First-principles data

formula; system; functional; remark; bond length d(Cu-H) [Å]; shortest Cu–Cu bond length [Å]; longest Cu–Cu bond length [Å]; copper–silicon bond distance to the adsorbate [Å]
bare Cu(110) slab; "surface Cu atom (bonded to H and 7 Cu, and to Si of the adsorbate; 0.1 Å above the adsorbate-free surface's top heavy atom; one of 2 alike) beside the adsorbed product of the step SiH2Cl2 → SiH2Cl* + Cl*, coverage 0.93 per nm²"; r²SCAN+rVV10; the product may have lower forms; 1.68; 2.47; 2.55; 2.34